crystal & case & theory & remark & result \\
\hline
amorphous HfO2 with 6.7 OH per nm² & trichloro(propyl)silane adsorbed, 1.19 nm² cell & r²SCAN+rVV10 & includes a rearrangement of the surface; one patch of a glass that a learned potential made & ΔS_ads^harm at 250 °C, 1 bar -209 J/(mol K) \\
pristine W-terminated WC(0001) surface & reaction HfCl4 → HfCl3* + Cl* at a full inhibitor layer of aniline (bound by aniline → C6H6N* + ½ H2; 3.4 per nm²), 0.88 nm² cell & optB88-vdW//r²SCAN+rVV10 & not checked against measurements; the inhibitors move aside, over an unknown barrier; the layer has a lower form & ΔETS (vs. separated reactants) 0.15 eV; transition-state energy relative to the adsorbed state 1.15 eV; energy of the adsorbed products relative to the separated reactants -1.98 eV \\
bare C54-TiSi2(001) & (2,4-dimethylpentadienyl)(ethylcyclopentadienyl)ruthenium adsorbed, 1.57 nm² cell & RPBE//r²SCAN+rVV10 & not checked against measurements; the adsorbed molecule has a nearly broken bond; the slab has a lower form & molecular adsorption energy (negative if bound) -0.26 eV \\
bare TaN(100) (cubic, distorted) & MoCl5 adsorbed on a full inhibitor layer of (dimethylamino)trimethylsilane (bound by SiMe3(NMe2) → SiC5H14N* + ½ H2; 1.9 per nm²), 1.54 nm² cell & r²SCAN+rVV10 & its electronic state is in doubt; the ideal slab's distortion is peculiar to this cell & closest approach of the molecule's Cl to any surface Ta atom 2.44 Å; precursor Mo height above the top non-hydrogen atom of the undisturbed layer -2.8 Å; q_Bader of the adsorbed molecule -1.81 e \\